Computed values

At the DFT-r2SCAN level, orthorhombic ScZrMn3Co in Amm2, orthorhombic shows a bulk modulus K of 95 GPa. At the DFT-r2SCAN level, hexagonal ScNbN2 in P63/mmc, hexagonal shows a bulk modulus K of 279 GPa. According to DFT-r2SCAN, BaMnIn3 in Pm-3m has a bulk modulus K of 41 GPa. At the DFT-r2SCAN level, monoclinic CoZn in P21/m, monoclinic shows a bulk modulus K of 143 GPa. At the DFT-r2SCAN level, tetragonal ZrB4 in P4/mbm, tetragonal shows a bulk modulus K of 207 GPa. At the DFT-r2SCAN level, trigonal LiMnTe2 in P-3m1, trigonal shows a bulk modulus K of 37 GPa. According to DFT-r2SCAN, rhombohedral FeNi3Ge4 in R3, rhombohedral has a bulk modulus K of 136 GPa. At the DFT-r2SCAN level, monoclinic ZrNb2MoAs4 in Pm, monoclinic shows a bulk modulus K of 140 GPa.